{"compound": "monoclinic Sc₂CoCGe", "space_group": "C2/m", "method": "DFT-PBEsol", "density of states within about 0.2 eV of the Fermi level [states/eV per atom]": 0.587}